Simulation summary

Crystal & Case & Theory & Remark & Result \\
\hline
AlH(CH$_3$)$_2$ + SiH$_4$ → Al(SiH$_3$)(CH$_3$)$_2$ + H$_2$ (silylation, gas phase) & - & ωB97M-V//ωB97X-D3(BJ) & - & quantum tunnelling correction factor at 100 °C from the Eckart model for the highest transition state 3; quantum tunnelling correction factor at 200 °C from the Eckart model for the highest transition state 1.9; quantum tunnelling correction factor at 300 °C from the Eckart model for the highest transition state 1.5; quantum tunnelling correction factor at 400 °C from the Eckart model for the highest transition state 1.4 \\
reaction of TiI4 with H2O2 to form Ti(OOH)I3 and HI in the gas phase & - & ωB97M-V//ωB97X-D3(BJ) & - & quantum tunnelling correction factor at 100 °C from the Eckart model for the highest transition state 1.2; quantum tunnelling correction factor at 200 °C from the Eckart model for the highest transition state 1.1; quantum tunnelling correction factor at 300 °C from the Eckart model for the highest transition state 1.1; quantum tunnelling correction factor at 400 °C from the Eckart model for the highest transition state 1.1 \\
IrCl2 + SiH3Cl abstraction channel of the gas-phase IrCl3 + SiH3 reaction & - & ωB97M-V//ωB97X-D3(BJ) & - & quantum tunnelling correction factor at 100 °C from the Eckart model for the highest transition state 1; quantum tunnelling correction factor at 200 °C from the Eckart model for the highest transition state 1; quantum tunnelling correction factor at 300 °C from the Eckart model for the highest transition state 1; quantum tunnelling correction factor at 400 °C from the Eckart model for the highest transition state 1 \\
gas-phase ligand exchange between MoO$_2$F$_2$ and AlH(CH$_3$)$_2$ to form MoH(O)$_2$F and Al(CH$_3$)$_2$F & - & ωB97M-V//ωB97X-D3(BJ) & - & quantum tunnelling correction factor at 100 °C from the Eckart model for the highest transition state 1; quantum tunnelling correction factor at 200 °C from the Eckart model for the highest transition state 1; quantum tunnelling correction factor at 300 °C from the Eckart model for the highest transition state 1; quantum tunnelling correction factor at 400 °C from the Eckart model for the highest transition state 1 \\
the gas-phase reaction Hf(CH3O)3Cp + HOSiH2OSiH2OH → Hf(OSiH2OSiH2OH)(CH3O)2Cp + CH3OH & second reactant: a molecular model of a pair of neighbouring silanols; surface modeled: silica & ωB97M-V//ωB97X-D3(BJ) & - & quantum tunnelling correction factor at 100 °C from the Eckart model for the highest transition state 1; quantum tunnelling correction factor at 200 °C from the Eckart model for the highest transition state 1; quantum tunnelling correction factor at 300 °C from the Eckart model for the highest transition state 1; quantum tunnelling correction factor at 400 °C from the Eckart model for the highest transition state 1 \\
oxidative-addition channel of the gas-phase Ir(acac)(CO) + CH$_3$CH$_2$I reaction leading to Ir(C$_2$H$_5$)(acac)I(CO) & acac: acetylacetonate & ωB97M-V//ωB97X-D3(BJ) & - & quantum tunnelling correction factor at 100 °C from the Eckart model for the highest transition state 1; quantum tunnelling correction factor at 200 °C from the Eckart model for the highest transition state 1; quantum tunnelling correction factor at 300 °C from the Eckart model for the highest transition state 1; quantum tunnelling correction factor at 400 °C from the Eckart model for the highest transition state 1 \\
the gas-phase protolysis SiCl(CH3)3 + HCOOH → Si(CH3)3(OCHO) + HCl & - & ωB97M-V//ωB97X-D3(BJ) & - & quantum tunnelling correction factor at 100 °C from the Eckart model for the highest transition state 1; quantum tunnelling correction factor at 200 °C from the Eckart model for the highest transition state 1; quantum tunnelling correction factor at 300 °C from the Eckart model for the highest transition state 1; quantum tunnelling correction factor at 400 °C from the Eckart model for the highest transition state 1 \\
gas-phase reaction WF6 + cyclo[OSiH2OSiH2OSiH2] → W(OSiH2OSiH2OSiH2F)F5 & second reactant: a molecular model of a siloxane ring of three Si; surface modeled: silica & ωB97M-V//ωB97X-D3(BJ) & - & quantum tunnelling correction factor at 100 °C from the Eckart model for the highest transition state 1; quantum tunnelling correction factor at 200 °C from the Eckart model for the highest transition state 1; quantum tunnelling correction factor at 300 °C from the Eckart model for the highest transition state 1; quantum tunnelling correction factor at 400 °C from the Eckart model for the highest transition state 1 \\
metathesis reaction Co(CH2CHCH2)(CO)3 + AlCl3 → CoCl(CO)3 + Al(CH2CHCH2)Cl2 in the gas phase & - & ωB97M-V//ωB97X-D3(BJ) (ωB97X-V for some structures) & - & singlet-path transmission coefficient κ (Eckart tunneling, highest TS, 100 °C) 1; singlet-path transmission coefficient κ (Eckart tunneling, highest TS, 200 °C) 1; singlet-path transmission coefficient κ (Eckart tunneling, highest TS, 300 °C) 1; singlet-path transmission coefficient κ (Eckart tunneling, highest TS, 400 °C) 1 \\
gas-phase reaction TiCl4 + cyclo[CH2SiH2CH2SiH2] → Ti(CH2SiH2CH2SiH2Cl)Cl3 & second reactant: a molecular model of a carbosilane ring of two Si; surface modeled: a low-k organosilicate & ωB97M-V//ωB97X-D3(BJ) & another of the model's groups binds in the highest saddle, which may lie too low & quantum tunnelling correction factor at 100 °C from the Eckart model for the highest transition state 1; quantum tunnelling correction factor at 200 °C from the Eckart model for the highest transition state 1; quantum tunnelling correction factor at 300 °C from the Eckart model for the highest transition state 1; quantum tunnelling correction factor at 400 °C from the Eckart model for the highest transition state 1 \\
gas-phase abstraction Ti(N(CH3)2)3Cp + H → Ti(CH3NCH2)(N(CH3)2)2Cp + H2 & - & ωB97M-V//ωB97X-D3(BJ) & - & quantum tunnelling correction factor at 100 °C from the Eckart model for the highest transition state 1.4; quantum tunnelling correction factor at 200 °C from the Eckart model for the highest transition state 1.2; quantum tunnelling correction factor at 300 °C from the Eckart model for the highest transition state 1.2; quantum tunnelling correction factor at 400 °C from the Eckart model for the highest transition state 1.1 \\
the gas-phase ligand exchange WF6 + SiH2Cl2 → WHF5 + SiHCl2F & - & ωB97M-V//ωB97X-D3(BJ) & - & quantum tunnelling correction factor at 100 °C from the Eckart model for the highest transition state 1; quantum tunnelling correction factor at 200 °C from the Eckart model for the highest transition state 1; quantum tunnelling correction factor at 300 °C from the Eckart model for the highest transition state 1; quantum tunnelling correction factor at 400 °C from the Eckart model for the highest transition state 1 \\
gas-phase reaction CH3CH2OH + Si(O)(OSiH3)3 → CH2CH2OH + Si(OH)(OSiH3)3 & second reactant: a molecular model of a non-bridging oxygen, which is an Si-O radical; surface modeled: silica & ωB97M-V//ωB97X-D3(BJ) & - & quantum tunnelling correction factor at 100 °C from the Eckart model for the highest transition state 1; quantum tunnelling correction factor at 200 °C from the Eckart model for the highest transition state 1; quantum tunnelling correction factor at 300 °C from the Eckart model for the highest transition state 1; quantum tunnelling correction factor at 400 °C from the Eckart model for the highest transition state 1 \\
gas-phase reaction between WO$_2$Cl$_2$ and Si$_2$H$_6$ yielding the addition product WO(SiH$_3$O)(SiH$_3$)Cl$_2$ & - & ωB97M-V//ωB97X-D3(BJ) & - & quantum tunnelling correction factor at 100 °C from the Eckart model for the highest transition state 1; quantum tunnelling correction factor at 200 °C from the Eckart model for the highest transition state 1; quantum tunnelling correction factor at 300 °C from the Eckart model for the highest transition state 1; quantum tunnelling correction factor at 400 °C from the Eckart model for the highest transition state 1 \\
formation of MoO$_2$Br and HBr from MoO$_2$Br$_2$ and a free H atom via gas-phase abstraction & - & ωB97M-V//ωB97X-D3(BJ) & - & quantum tunnelling correction factor at 100 °C from the Eckart model for the highest transition state 1.1; quantum tunnelling correction factor at 200 °C from the Eckart model for the highest transition state 1; quantum tunnelling correction factor at 300 °C from the Eckart model for the highest transition state 1; quantum tunnelling correction factor at 400 °C from the Eckart model for the highest transition state 1 \\
gas-phase reaction WCl5 + Si(OH)(NH2)3 → W(OSi(NH2)3)Cl4 + HCl & second reactant: a molecular model of a silanol on nitride; surface modeled: silicon nitride & ωB97M-V//ωB97X-D3(BJ) & - & quantum tunnelling correction factor at 100 °C from the Eckart model for the highest transition state 1; quantum tunnelling correction factor at 200 °C from the Eckart model for the highest transition state 1; quantum tunnelling correction factor at 300 °C from the Eckart model for the highest transition state 1; quantum tunnelling correction factor at 400 °C from the Eckart model for the highest transition state 1 \\
the gas-phase reaction NH3 + cyclo[OSiH2OSiH2] → NH2SiH2OSiH2OH & second reactant: a molecular model of a siloxane ring of two Si; surface modeled: silica & ωB97M-V//ωB97X-D3(BJ) & - & quantum tunnelling correction factor at 100 °C from the Eckart model for the highest transition state 1; quantum tunnelling correction factor at 200 °C from the Eckart model for the highest transition state 1; quantum tunnelling correction factor at 300 °C from the Eckart model for the highest transition state 1; quantum tunnelling correction factor at 400 °C from the Eckart model for the highest transition state 1 \\
RhCl(CO)$_2$ + SiH$_4$ → Rh(SiH$_3$)(CO)$_2$ + HCl (silylation, gas phase) & - & ωB97M-V//ωB97X-D3(BJ) & - & quantum tunnelling correction factor at 100 °C from the Eckart model for the highest transition state 1; quantum tunnelling correction factor at 200 °C from the Eckart model for the highest transition state 1; quantum tunnelling correction factor at 300 °C from the Eckart model for the highest transition state 1; quantum tunnelling correction factor at 400 °C from the Eckart model for the highest transition state 1 \\
homogeneous gas-phase CuCl + CH$_3$ reaction producing a free copper atom plus CH$_3$Cl & - & ωB97M-V//ωB97X-D3(BJ) & - & quantum tunnelling correction factor at 100 °C from the Eckart model for the highest transition state 1.2; quantum tunnelling correction factor at 200 °C from the Eckart model for the highest transition state 1.1; quantum tunnelling correction factor at 300 °C from the Eckart model for the highest transition state 1.1; quantum tunnelling correction factor at 400 °C from the Eckart model for the highest transition state 1.1 \\
gas-phase reaction HfI4 + Si(OH)(OSiH3)3 → Hf(OH)I3 + SiI(OSiH3)3 & second reactant: a molecular model of a lone silanol; surface modeled: silica & ωB97M-V//ωB97X-D3(BJ) & another of the model's groups binds in the highest saddle, which may lie too low & quantum tunnelling correction factor at 100 °C from the Eckart model for the highest transition state 1; quantum tunnelling correction factor at 200 °C from the Eckart model for the highest transition state 1; quantum tunnelling correction factor at 300 °C from the Eckart model for the highest transition state 1; quantum tunnelling correction factor at 400 °C from the Eckart model for the highest transition state 1 \\
the gas-phase oxygen transfer CoCp(CO) + N2O → CoOCp(CO) + N2 & - & ωB97M-V//ωB97X-D3(BJ) & - & quantum tunnelling correction factor at 100 °C from the Eckart model for the highest transition state 1.1; quantum tunnelling correction factor at 200 °C from the Eckart model for the highest transition state 1; quantum tunnelling correction factor at 300 °C from the Eckart model for the highest transition state 1; quantum tunnelling correction factor at 400 °C from the Eckart model for the highest transition state 1 \\
gas-phase reaction Si(CH3)3(N(CH3)2) + Si(OH)(OSiH3)3 → Si(CH3)3(OSi(OSiH3)3) + HN(CH3)2 & second reactant: a molecular model of a lone silanol; surface modeled: silica & ωB97M-V//ωB97X-D3(BJ) & - & quantum tunnelling correction factor at 100 °C from the Eckart model for the highest transition state 1; quantum tunnelling correction factor at 200 °C from the Eckart model for the highest transition state 1; quantum tunnelling correction factor at 300 °C from the Eckart model for the highest transition state 1; quantum tunnelling correction factor at 400 °C from the Eckart model for the highest transition state 1 \\
gas-phase ligand exchange between SiHCl$_3$ and Al(C$_2$H$_5$)$_3$ to form SiHCl$_2$CH$_2$CH$_3$ and Al(C$_2$H$_5$)$_2$Cl & - & ωB97M-V//ωB97X-D3(BJ) & - & quantum tunnelling correction factor at 100 °C from the Eckart model for the highest transition state 1; quantum tunnelling correction factor at 200 °C from the Eckart model for the highest transition state 1; quantum tunnelling correction factor at 300 °C from the Eckart model for the highest transition state 1; quantum tunnelling correction factor at 400 °C from the Eckart model for the highest transition state 1 \\
gas-phase silylation NiCp2 + SiH4 → Ni(SiH3)Cp + CpH & - & ωB97M-V//ωB97X-D3(BJ) & - & quantum tunnelling correction factor at 100 °C from the Eckart model for the highest transition state 3.2; quantum tunnelling correction factor at 200 °C from the Eckart model for the highest transition state 2; quantum tunnelling correction factor at 300 °C from the Eckart model for the highest transition state 1.6; quantum tunnelling correction factor at 400 °C from the Eckart model for the highest transition state 1.4 \\